Computed values

formula & symmetry & system & theory & calculated bandgap [eV] \\
\hline
PbSnGe$_{4}$Si$_{10}$ & Amm2 & - & evGW@r2SCAN & 0.79 \\
MgCoIrSn & F-43m & on the lattice of MgRuIrSn & MS-B86bl & 0.00 \\
C$_{8}$H$_{2}$F$_{4}$O$_{4}$ & C2/m & - & HSE06+D3(BJ) & 5.25 \\
Fe$_{5}$SbAs$_{3}$ & Imm2 & +4.5% shear deformation between [001] and [100] & DFT-HSE06 & 0.00 \\